Ga2InSb3 (I-4m2, tetragonal) / PET-MAD-S 1.6+D3(BJ) (machine-learned potential) / elastic constant C44: 33.80 GPa / Poisson's ratio (Hill average): 0.273 / Vickers hardness (empirical estimate): 3.842 GPa / longitudinal speed of sound in a polycrystal: 3.800 km/s / transverse speed of sound in a polycrystal: 2.123 km/s / elastic Debye temperature: 225.5 K
BiAlO3 (R-3), on the lattice of BiGaO3 / rVV10 (remark: doubtful: it relaxed to a cell whose proportions differ from the given one's by over 8%; without LO-TO splitting) / top optical phonon: 635 cm-1
ordered ZnS0.2Te0.8 (I-4, tetragonal) / DFT-HSE06 / calculated band gap: 2.23 eV
As2BK3 (C2/c, monoclinic) / r2SCAN+D3(BJ)-ATM / static permittivity: 8.3
GeC (R3m) / DFT-HSE06 / calculated smallest direct gap: 4.275 eV
CoFe3Ni2 (C2/m, monoclinic) / DFT-r2SCAN (remark: doubtful: it relaxed to a cell whose proportions differ from the given one's by over 8%) / bulk modulus: 183 GPa
ordered Hg0.75Zn0.25Te (Pm, monoclinic), [100] axis strained uniaxially by -1.2% / Stillinger-Weber (force field) / volume: 32.1 Å³/atom
ordered Cd0.2Hg0.2Zn0.6S0.6Te0.4 (Cm, monoclinic) / PET-OMat-S (machine-learned potential) / shear modulus (Hill average): 21.22 GPa / Young's modulus (Hill average): 55.70 GPa / highest zone-centre vibration of the computed cell: 293.3 cm⁻¹ / energy of mixing from Cd2Zn3S3Te2 and Hg2Zn3S3Te2 in the Cm structure: 1.004 meV/atom / Poisson's ratio (Hill average): 0.312 / longitudinal speed of sound in a polycrystal: 3.762 km/s
Br4CoCu2 (I-42m, tetragonal) / SevenNet-0 (machine-learned potential) / energy of formation: -0.39 eV/atom
Cs3F6Rh (R-3, rhombohedral) / DFT-PBEsol (remark: doubtful) / mean electron mass: 2.12 m_e
ordered Hf0.5Zr0.5WGe (I4mm, tetragonal) / DFT-PBEsol / bulk modulus: 182 GPa
S2TeZn3 (P3m1, trigonal) / PET-MAD-S 1.6 (machine-learned potential) / bulk modulus: 63 GPa
AuCa2Zn3 (Cm, monoclinic) / r2SCAN+SOC / density of states within about 0.2 eV of the Fermi level: 0.531 states/eV per atom
Cr3V2 (I4/mmm, tetragonal), biaxial ε_∥ = +0.5%, (110) plane / MS0 / density of states within about 0.2 eV of the Fermi level: 0.663 states/eV per atom / energy relative to the unstrained cell: 0.680 meV/atom / mean in-plane stress, positive in tension: 1.698 GPa
S2Te2VW (P3m1, trigonal) / rVV10 / energy of formation: -0.48 eV/atom
ordered Hg0.25Zn0.75S0.5Se0.5 (Pm, monoclinic) / DFT-PBEsol (remark: without LO-TO splitting) / top optical phonon: 319 cm-1